First-principles data

Task: estimate the LAK result for BaSrRuCdO₆ (Cm, #8) (remark: doubtful: it includes the strain energy of another functional's geometry).
Answer: ΔH_mix relative to Sr₂RuCdO₆ (C2/m) and Ba₂RuCdO₆ (C2/m) 8.429 meV per atom